According to rev-vdW-DF2//r2SCAN+rVV10, the reaction O-H* + MoOF4 → O-MoOF3* + HF on β-Si3N4(0001) with 6.0 × 10¹⁴ cm⁻² OH and 6.0 × 10¹⁴ cm⁻² NH (1.50 nm² of surface per supercell) (remark: not checked against measurements; the slab has a lower form) has a reaction energy (from the separated reactants to the separated products) of -0.13 eV.